First-principles data

Calculations on ScRu₃Al₂ (space group Cmmm) with DFT-r2SCAN yield a formation energy per atom of -0.65 eV atom⁻¹.
With r2SCAN+rVV10, we obtain for K₂Li₂CeSe₄ (space group C2/m) a formation energy per atom of -1.63 eV atom⁻¹.
With r2SCAN+U, we obtain for Li2MgFeF6 (space group P1) a formation energy per atom of -3.17 eV atom⁻¹.
Calculations on TiGeSe (space group P4/nmm) with DFT-r2SCAN yield a formation energy per atom of -0.86 eV atom⁻¹.
Calculations on SrAgAlF₆ (space group P3̄1c) with DFT-r2SCAN yield a formation energy per atom of -3.37 eV atom⁻¹.
Calculations on Ta₂Nb₃Fe (space group Cmmm) with DFT-r2SCAN yield a formation energy per atom of 0.04 eV atom⁻¹.
With r2SCAN+rVV10, we obtain for NaAgCa₂Br₆ (space group R3) a formation energy per atom of -1.81 eV atom⁻¹.
With r2SCAN+rVV10, we obtain for C₁₁H₁₁BrO₂S (space group Cc) a formation energy per atom of -0.14 eV atom⁻¹.
Calculations on Fr4Cu3F10 (space group C2/m) with DFT-r2SCAN yield a formation energy per atom of -2.38 eV atom⁻¹.
Calculations on TiCuSn (space group P63/mmc) with DFT-r2SCAN yield a formation energy per atom of -0.23 eV atom⁻¹.
With r2SCAN+U, we obtain for NaPuMoO₄(SeO₄) (space group I4̄) a formation energy per atom of -2.08 eV atom⁻¹.
With DFT-r2SCAN, we obtain for ordered YCuSn₀.₅Si₀.₅ (space group P6̄m2) a formation energy per atom of -0.64 eV atom⁻¹.
With DFT-r2SCAN, we obtain for LiCaP3O9 (space group P-1) a formation energy per atom of -2.63 eV atom⁻¹.
With DFT-r2SCAN, we obtain for CaNb(PO₄)₂ (space group C2/m) a formation energy per atom of -2.76 eV atom⁻¹.
Calculations on C₂H₆CsNO₄S₂ (space group P2₁/c) with r2SCAN+rVV10 yield a formation energy per atom of -0.74 eV atom⁻¹.
With DFT-r2SCAN, we obtain for NbRhGe (space group P-6m2) a formation energy per atom of -0.59 eV atom⁻¹.